Task: estimate the DFT (PBEsol) result for AgF2H(11-20) [R-3m] (5.5-Å-thick slab).
Answer: surface energy 0.2 J/m2

Task: estimate the r2SCAN+D4 result for an isolated sheet of LiCN4H2O [P-1] (2-layer).
Answer: cleavage energy 0.7 J/m2

Q: What does GW (G0W0@r2SCAN) give for the (11-20) surface of AlBN2 [R3m] (5.7 Å film)?
A: The theoretical smallest direct gap is 4.989 eV.

Q: What does r2SCANh give for Sb incorporated on the S sublattice (Sb_S) (6-fold site) in AgCsS3 [C2/c] (1 of 24 replaced)?
A: The theoretical widest gap near the Fermi level is 1.311 eV, the theoretical gap between filled and empty levels is 1.311 eV, the net spin moment of the cell is 1 μB and the largest spin moment on one atom is 0.431 μB.

Task: estimate the r2SCAN meta-GGA result for a neutral Cu vacancy (V_Cu) in CuKTe [P-6m2] (periodic cell with 24 atoms) (remark: doubtful).
Answer: theoretical widest gap near the Fermi level 0.962 eV

Task: estimate the PBEsol+D3(BJ) result for Ge substituting for Ga in Ag6ZnGa [P4/mmm] (1 in 4).
Answer: density of states within about 0.4 eV of the Fermi level 0.308 states/eV per atom

Task: estimate the DFT-LDA result for GaMg3(111) [Pm-3m] (12.5-Å-thick slab) (remark: doubtful: it includes the strain energy of another functional's geometry).
Answer: surface energy 0.7 J/m2

Q: What does HSE06 hybrid DFT give for CoNi5 [Cmmm]?
A: The theoretical band gap is 0.0 eV.

Task: estimate the DFT (PBEsol) result for IrNi2(001) [I4/mmm] (15.4-Å-thick slab).
Answer: theoretical band gap 0.0 eV

Task: estimate the r2SCAN+D3(BJ) result for Si incorporated on the As sublattice (Si_As) in a sheet of AsP (1 of 24 replaced).
Answer: work function 5.1 eV

Q: What does DFT (PBEsol) give for a neutral Gd interstitial in CsGdS2 [R-3m] (28-atom cell)?
A: The theoretical widest gap near the Fermi level is 1.648 eV and the theoretical gap between filled and empty levels is 0.000 eV.

Task: estimate the HSEsol result for NbPt2ScSn2(100) [Pmn21] (4.4-Å-thick slab).
Answer: electron affinity 4.0 eV

Q: What does DFT (PBEsol) give for lanthanum monogermanide (LaGe) [Cmcm]?
A: The formation energy is -0.9 eV/atom.

Task: estimate the DFT (PBEsol) result for Li incorporated on the Zn sublattice (Li_Zn) (site 3 of 5) in Ca2InZn7 [C222] (1 of 21 replaced).
Answer: density of states within about 0.4 eV of the Fermi level 0.449 states/eV per atom

Q: What does r2SCAN meta-GGA give for a neutral Ta vacancy (V_Ta) (site 1 of 2) in C6HfNb3Ta2 [P3m1] (periodic cell with 48 atoms)?
A: The mean outward shift of the defect site's first shell of neighbours is 0.067 Å and the largest shift of a host atom is 0.100 Å.

Q: What does DFT (PBEsol) give for ordered Cs0.5Rb1.5LiSb [Pm]?
A: The formation energy is -0.5 eV/atom.

Task: estimate the DFT-LDA result for a neutral Ti-on-Cr antisite in TiTaCr4 [F-43m] (24-atom cell, from the pure elements) (remark: doubtful: it includes the strain energy of another functional's geometry).
Answer: formation energy 0.0 eV

Q: What does HSE06 hybrid DFT give for Sc incorporated on the Mo sublattice (Sc_Mo) in alpha-molybdenum diboride (1 of 8 replaced)?
A: The density of states within about 0.4 eV of the Fermi level is 0.340 states/eV per atom.

Task: estimate the DFT (PBEsol) result for P incorporated on the Se sublattice (P_Se) (site 2 of 4) in FeSb2Se4 [P-1] (1 of 16 replaced) (remark: not the ground state; doubtful).
Answer: density of states within about 0.4 eV of the Fermi level 0.612 states/eV per atom, spin polarisation near the Fermi level -11.57 %, net spin moment of the cell 2.554 μB and largest spin moment on one atom 2.592 μB

Task: estimate the r2SCAN meta-GGA result for Sr incorporated on the K sublattice (Sr_K) in KLa2O6Ta [R3] (1 of 4 replaced).
Answer: net spin moment of the cell 1 μB and largest spin moment on one atom 0.267 μB

Q: What does SevenNet-l3i5 (machine-learned potential) give for the (10-10) surface of PdNiCu2 [R-3m] (5.2 Å film)?
A: The surface energy is 1.6 J/m2.

Task: estimate the SCAN+rVV10 result for At6C3In4Lu2 [C2/m] (remark: doubtful: it includes the strain energy of another functional's geometry).
Answer: energy of mixing from Lu2CAt2 and In2CAt2 in the P-3m1 structure -8.966 meV/atom

Q: What does PBEsol+SOC give for UCu2P2O10 [C2/m]?
A: The largest spin moment on one atom is 0.601 μB and the largest orbital moment on one atom, in size is 0.044 μB.

Task: estimate the HSE06 hybrid DFT result for Cu incorporated on the Ni sublattice (Cu_Ni) in CdNi4Yb [F-43m] (1 of 16 replaced).
Answer: density of states within about 0.4 eV of the Fermi level 0.391 states/eV per atom, spin polarisation near the Fermi level -40.87 % and largest spin moment on one atom 0.746 μB